First-principles data

r²SCAN+rVV10 predicts that C6H9NO5S (space group P21) has a N 2p orbital occupancy per atom of 3.9, a N 2p-band center vs. VBM (occupied states) of -7.76 eV, a S 3p orbital occupancy per atom of 1.3 and a S 3p-band center vs. VBM (occupied states) of -7.00 eV.
r²SCAN+U gives RbPb2PuO6 (space group R3) a Pu 6d orbital occupancy per atom of 1.7, a Pu 6d-band center vs. VBM (occupied states) of -3.76 eV, a Pu 5f orbital occupancy per atom of 4.7, a Pu 5f-band center vs. VBM (occupied states) of -2.10 eV, an O 2p orbital occupancy per atom of 4.7 and an O 2p-band center vs. VBM (occupied states) of -2.32 eV.
r²SCAN+rVV10 predicts that Hg3ZnSe4 (space group I-42m) has a Hg 5d orbital occupancy per atom of 10, an EF-referenced center of mass of the occupied Hg 5d partial DOS of -6.60 eV, a Zn 3d orbital occupancy per atom of 10, an EF-referenced center of mass of the occupied Zn 3d partial DOS of -6.68 eV, a Se 4p orbital occupancy per atom of 5.0 and an EF-referenced center of mass of the occupied Se 4p partial DOS of -2.59 eV.
r2SCAN predicts that La2CuZn7 (space group P-4m2) has a Zn 3d orbital occupancy per atom of 10 and an EF-referenced center of mass of the occupied Zn 3d partial DOS of -7.32 eV.
r²SCAN+U gives Mn6O11F (space group C2) a Mn 3d orbital occupancy per atom of 4.8, an EF-referenced center of mass of the occupied Mn 3d partial DOS of -5.10 eV, an O 2p orbital occupancy per atom of 4.9, an EF-referenced center of mass of the occupied O 2p partial DOS of -4.21 eV, a F 2p orbital occupancy per atom of 5.6 and an EF-referenced center of mass of the occupied F 2p partial DOS of -6.53 eV.
r²SCAN+rVV10 predicts that NbIr2Te6 (space group C2/m) has a Te 5p orbital occupancy per atom of 4.1 and an EF-referenced center of mass of the occupied Te 5p partial DOS of -3.63 eV.
r2SCAN gives Gd2MoO6 (space group I41/acd) a Gd 5d orbital occupancy per atom of 1.1, a Gd 5d-band center vs. VBM (occupied states) of -2.39 eV, a Gd 4f orbital occupancy per atom of 7.1, a Gd 4f-band center vs. VBM (occupied states) of -2.12 eV, a Mo 4d orbital occupancy per atom of 3.4 and a Mo 4d-band center vs. VBM (occupied states) of -4.82 eV.
r2SCAN gives CuAg8Ga2 (space group C2/m) a Cu 3d orbital occupancy per atom of 9.8, an EF-referenced center of mass of the occupied Cu 3d partial DOS of -2.34 eV, an Ag 4d orbital occupancy per atom of 9.8, an EF-referenced center of mass of the occupied Ag 4d partial DOS of -5.04 eV, a Ga 4s orbital occupancy per atom of 1.4 and an EF-referenced center of mass of the occupied Ga 4s partial DOS of -6.30 eV.
r2SCAN predicts that BaAuIn2Sn (space group Imm2) has an In 5p orbital occupancy per atom of 2.3, an EF-referenced center of mass of the occupied In 5p partial DOS of -2.86 eV, a Sn 5s orbital occupancy per atom of 1.5, an EF-referenced center of mass of the occupied Sn 5s partial DOS of -7.14 eV, a Sn 5p orbital occupancy per atom of 2.9 and an EF-referenced center of mass of the occupied Sn 5p partial DOS of -2.83 eV.
r2SCAN gives TlBa2SbO6 (space group Fm-3m) a Tl 6s orbital occupancy per atom of 0.7, a Tl 6s-band center vs. VBM (occupied states) of -5.99 eV, a Tl 6p orbital occupancy per atom of 0.8, a Tl 6p-band center vs. VBM (occupied states) of -3.49 eV, a Ba 5p orbital occupancy per atom of 5.9 and a Ba 5p-band center vs. VBM (occupied states) of -10.53 eV.
r2SCAN gives Sr2IrCuC (space group P4/mmm) an Ir 5d orbital occupancy per atom of 8.0, an EF-referenced center of mass of the occupied Ir 5d partial DOS of -2.57 eV, a Cu 3d orbital occupancy per atom of 9.9, an EF-referenced center of mass of the occupied Cu 3d partial DOS of -2.34 eV, a C 2p orbital occupancy per atom of 3.6 and an EF-referenced center of mass of the occupied C 2p partial DOS of -3.21 eV.
r2SCAN gives Sr2SiO4 (space group P21/m) a Si 3p orbital occupancy per atom of 0.9, a Si 3p-band center vs. VBM (occupied states) of -3.49 eV, an O 2p orbital occupancy per atom of 5.3 and an O 2p-band center vs. VBM (occupied states) of -1.99 eV.
r2SCAN gives LaAu5Ga2Sn (space group P4/mmm) a Sn 5p orbital occupancy per atom of 2.9 and an EF-referenced center of mass of the occupied Sn 5p partial DOS of -3.67 eV.
r2SCAN gives CaHf7O15 (space group P1) a Hf 5d orbital occupancy per atom of 1.7, a Hf 5d-band center vs. VBM (occupied states) of -3.41 eV, an O 2p orbital occupancy per atom of 5.0 and an O 2p-band center vs. VBM (occupied states) of -2.35 eV.
r2SCAN gives Sr2Ag4Ga3Al (space group P-4m2) an Ag 4d orbital occupancy per atom of 9.7, an EF-referenced center of mass of the occupied Ag 4d partial DOS of -5.30 eV, a Ga 4s orbital occupancy per atom of 1.5, an EF-referenced center of mass of the occupied Ga 4s partial DOS of -6.24 eV, a Ga 4p orbital occupancy per atom of 2.7 and an EF-referenced center of mass of the occupied Ga 4p partial DOS of -2.28 eV.
r2SCAN gives La2Ni2Ag (space group P4/mbm) a La 5d orbital occupancy per atom of 2.4, an EF-referenced center of mass of the occupied La 5d partial DOS of -2.10 eV, a La 4f orbital occupancy per atom of 0.2, an EF-referenced center of mass of the occupied La 4f partial DOS of -1.54 eV, a Ni 3d orbital occupancy per atom of 8.9 and an EF-referenced center of mass of the occupied Ni 3d partial DOS of -1.68 eV.